Calculated properties

We ran ωB97M-V/SMD//B3LYP-D4 with 12 explicit outer waters on the aqueous [TeOF(OH)4]⁻/[TeOF(OH)2]⁻ redox couple (reduction consumes 2 H⁺ and 2 e⁻ and releases 2 H2O) (remark: the method's mean absolute error on like measurements is 0.19 V; a species may have a lower form) and found that its standard reduction potential vs SHE is 1.01 V.
When the aqueous [TiCl(OH)4]⁻/[TiCl(OH)3(H2O)2]⁻ couple (H2O, one H⁺ and one e⁻ consumed) is calculated with ωB97M-V/C-PCM//B3LYP-D4 with no outer waters (remark: the same calculation in ωB97M-V/SMD missed its lab check), the standard reduction potential vs SHE is -0.62 V.
We ran ωB97M-V/SMD//B3LYP-D4 with 12 explicit outer waters on the aqueous [GeF3(OH)2]⁻/[GeF3]⁻ redox couple (reduction consumes 2 H⁺ and 2 e⁻ and releases 2 H2O) (remark: the method's mean absolute error on like measurements is 0.19 V) and found that its standard reduction potential vs SHE is -0.13 V.
We ran DLPNO-CCSD(T)/CBS//B3LYP-D4 plus ωB97M-V/SMD solvation with no outer waters and a literature proton hydration energy on the aqueous [PtCl(OH)3(H2O)2]/[PtCl(OH)3]²⁻ couple, [PtCl(OH)3(H2O)2] + 2 e⁻ ⇌ [PtCl(OH)3]²⁻ + 2 H2O (remark: the same calculation in ωB97M-V/SMD missed its lab check; the method's mean absolute error on like measurements is 0.29 V) and found that its standard reduction potential vs SHE is 0.51 V.
When the single-electron reduction [WOCl2(OH)(H2O)2] → [WCl2(OH)3(H2O)]⁻ in aqueous solution is calculated with PBE0-D3(BJ)/SMD//B3LYP-D4 with 12 explicit outer waters (remark: the method's mean absolute error on like measurements is 0.19 V), the standard reduction potential vs SHE is -0.80 V.
When the aqueous [GeF(OH)4]⁻/[GeF(OH)2]⁻ redox couple (reduction consumes 2 H⁺ and 2 e⁻ and releases 2 H2O) is calculated with ωB97M-V/SMD//B3LYP-D4 with no outer waters (remark: this method missed its lab check; the method's mean absolute error on like measurements is 0.49 V), the standard reduction potential vs SHE is -0.13 V.
When aqueous [Cu(C2H4NO2)(H2O)3]⁺ + e⁻ → [Cu(C2H4NO2)(H2O)] + 2 H2O (ligand, in any protonation state: acetohydroxamate) is calculated with ωB97M-V/C-PCM//B3LYP-D4 with no outer waters and a literature proton hydration energy (remark: the same calculation in ωB97M-V/SMD missed its lab check), the standard reduction potential vs SHE is 0.23 V.
We ran LC-ωPBE-D3(BJ)/SMD//B3LYP-D4 with no outer waters on the aqueous half-reaction [TiOCl3(OH)]²⁻ + H2O + H⁺ + e⁻ ⇌ [TiCl3(OH)2(H2O)]²⁻ (remark: the same calculation in ωB97M-V/SMD missed its lab check; the method's mean absolute error on like measurements is 0.44 V) and found that its standard reduction potential vs SHE is -0.20 V.
When the half-reaction [TiF3(H2O)3]⁺(aq) + e⁻ → [TiF3(H2O)3](aq) is calculated with ωB97M-V/SMD//B3LYP-D4 with no outer waters and a literature proton hydration energy (remark: this method missed its lab check; the method's mean absolute error on like measurements is 0.49 V), the standard reduction potential vs SHE is 0.37 V.
When the aqueous half-reaction [Co(C10H12N2O8)]⁻ + H2O + e⁻ ⇌ [Co(C10H12N2O8)(H2O)]²⁻ (ligand, in any protonation state: ethylenediaminetetraacetate) is calculated with ωB97M-V/C-PCM//B3LYP-D4 with no outer waters and a literature proton hydration energy (remark: the same calculation in ωB97M-V/SMD missed its lab check), the standard reduction potential vs SHE is 0.19 V.
We ran LC-ωPBE-D3(BJ)/SMD//B3LYP-D4 with no outer waters and a literature proton hydration energy on the one-electron reduction of aqueous [WOCl2(OH)2(H2O)]⁻ to [WCl2(OH)4]²⁻ (remark: the same calculation in ωB97M-V/SMD missed its lab check; the method's mean absolute error on like measurements is 0.44 V) and found that its standard reduction potential vs SHE is -1.21 V.
We ran ωB97M-V/SMD//B3LYP-D4 with no outer waters and a literature proton hydration energy on the aqueous half-reaction [Ti(NH3)(H2O)6]⁴⁺ + e⁻ ⇌ [Ti(NH3)(H2O)5]³⁺ + H2O (remark: this method missed its lab check; the method's mean absolute error on like measurements is 0.49 V) and found that its standard reduction potential vs SHE is 2.45 V.
We ran ωB97M-V/SMD//B3LYP-D4 with no outer waters and a literature proton hydration energy on the half-cell reaction [Cu(NH3)2(H2O)4]³⁺(aq) + e⁻ ⇌ [Cu(NH3)2(H2O)4]²⁺(aq) (remark: this method missed its lab check; the method's mean absolute error on like measurements is 0.49 V) and found that its standard reduction potential vs SHE is 3.32 V.
When the aqueous [VOCl2(OH)(H2O)]⁻/[VCl2(OH)2(H2O)2]⁻ couple (H2O, one H⁺ and one e⁻ consumed) is calculated with r2SCAN-D4/SMD//B3LYP-D4 with 12 explicit outer waters (remark: the method's mean absolute error on like measurements is 0.30 V), the standard reduction potential vs SHE is 0.12 V.
When the aqueous half-reaction [WOF(OH)3]⁻ + H2O + e⁻ ⇌ [WF(OH)5]²⁻ is calculated with LC-ωPBE-D3(BJ)/SMD//B3LYP-D4 with no outer waters and a literature proton hydration energy (remark: the same calculation in ωB97M-V/SMD missed its lab check; the method's mean absolute error on like measurements is 0.44 V), the standard reduction potential vs SHE is -1.90 V.
We ran ωB97M-V/SMD//B3LYP-D4 with no outer waters and a literature proton hydration energy on the electrode reaction [VOF(OH)(H2O)3] + e⁻ = [VF(OH)3(H2O)]⁻ + H2O in aqueous solution (remark: this method missed its lab check; the method's mean absolute error on like measurements is 0.49 V) and found that its standard reduction potential vs SHE is 0.13 V.
When the single-electron reduction of the dication [NiF(H2O)5]²⁺ to the monocation [NiF(H2O)5]⁺ in aqueous solution is calculated with r2SCAN-D4/SMD//B3LYP-D4 with 12 explicit outer waters (remark: the method's mean absolute error on like measurements is 0.30 V; a species may have a lower form), the standard reduction potential vs SHE is 1.95 V.
We ran ωB97M-V/SMD//B3LYP-D4 with 12 explicit outer waters on the one-electron reduction of aqueous [TiOCl2(OH)(H2O)2]⁻ to [TiCl2(OH)3(H2O)]²⁻ (remark: the method's mean absolute error on like measurements is 0.19 V) and found that its standard reduction potential vs SHE is -0.50 V.
When the aqueous half-reaction [WO2F3(H2O)]⁻ + e⁻ ⇌ [WOF3(OH)2]²⁻ is calculated with r2SCAN-D4/SMD//B3LYP-D4 with no outer waters and a literature proton hydration energy (remark: the same calculation in ωB97M-V/SMD missed its lab check; the method's mean absolute error on like measurements is 0.26 V), the standard reduction potential vs SHE is -1.36 V.
We ran ωB97M-V/SMD//B3LYP-D4 with 12 explicit outer waters on the aqueous half-reaction [Ir(NH3)4(H2O)2]⁴⁺ + e⁻ ⇌ [Ir(NH3)4(H2O)2]³⁺ (remark: the method's mean absolute error on like measurements is 0.19 V; a structure keeps a stray imaginary mode; a species often fell apart among outer waters) and found that its standard reduction potential vs SHE is 2.22 V.
We ran r2SCAN-D4/SMD//B3LYP-D4 with no outer waters and a literature proton hydration energy on the aqueous half-reaction [Cu(NO3)3(H2O)2]⁻ + e⁻ ⇌ [Cu(NO3)3]²⁻ + 2 H2O (ligand, in any protonation state: nitrate) (remark: the same calculation in ωB97M-V/SMD missed its lab check; the method's mean absolute error on like measurements is 0.26 V) and found that its standard reduction potential vs SHE is 0.06 V.
When the aqueous half-reaction [WOF4(H2O)]⁻ + H⁺ + e⁻ → [WF4(OH)(H2O)]⁻ is calculated with PBE0-D3(BJ)/SMD//B3LYP-D4 with no outer waters (remark: the same calculation in ωB97M-V/SMD missed its lab check; the method's mean absolute error on like measurements is 0.38 V), the standard reduction potential vs SHE is -0.93 V.
We ran PBE0-D3(BJ)/SMD//B3LYP-D4 with no outer waters on the half-cell reaction [TeO2F3(OH)]²⁻(aq) + 2 H⁺(aq) + 2 e⁻ ⇌ [TeOF3(OH)]²⁻(aq) + H2O in water (remark: the same calculation in ωB97M-V/SMD missed its lab check; the method's mean absolute error on like measurements is 0.38 V) and found that its standard reduction potential vs SHE is 1.04 V.
When the aqueous half-reaction [WOF5(OH)]²⁻ + e⁻ ⇌ [WOF5(OH)]³⁻ is calculated with PBE0-D3(BJ)/SMD//B3LYP-D4 with no outer waters and a literature proton hydration energy (remark: the same calculation in ωB97M-V/SMD missed its lab check; the method's mean absolute error on like measurements is 0.38 V), the standard reduction potential vs SHE is -2.08 V.
We ran PBE0-D3(BJ)/SMD//B3LYP-D4 with no outer waters on the reduction half-reaction [TiF(OH)3(H2O)2] + H⁺ + e⁻ ⇌ [TiF(OH)2(H2O)3] in aqueous solution (remark: the same calculation in ωB97M-V/SMD missed its lab check; the method's mean absolute error on like measurements is 0.38 V) and found that its standard reduction potential vs SHE is -0.45 V.
When the aqueous half-reaction [VOF3(OH)(H2O)]⁻ + e⁻ ⇌ [VOF3(OH)]²⁻ + H2O is calculated with ωB97M-V/SMD//B3LYP-D4 with 12 explicit outer waters (remark: the method's mean absolute error on like measurements is 0.19 V), the standard reduction potential vs SHE is 0.93 V.
When the single-electron reduction [WO2Cl(OH)(H2O)2] → [WOCl(OH)3(H2O)]⁻ in aqueous solution is calculated with PBE0-D3(BJ)/SMD//B3LYP-D4 with no outer waters and a literature proton hydration energy (remark: the same calculation in ωB97M-V/SMD missed its lab check; the method's mean absolute error on like measurements is 0.38 V), the standard reduction potential vs SHE is -0.50 V.
When the aqueous [Cu(C6H5N3)2(H2O)4]²⁺/[Cu(C6H5N3)2(H2O)]⁺ couple with release of 3 H2O (ligand, in any protonation state: benzotriazole) is calculated with ωB97M-V/C-PCM//B3LYP-D4 with no outer waters and a literature proton hydration energy (remark: the same calculation in ωB97M-V/SMD missed its lab check), the standard reduction potential vs SHE is 0.97 V.